Compound  Space group  System  Functional  Density of states within about 0.2 eV of the Fermi level [states/eV per atom]
monoclinic ordered Hf0.2Ti0.8C (100) surface  C2/m  8.9 Å thick film  rev-vdW-DF2  0.540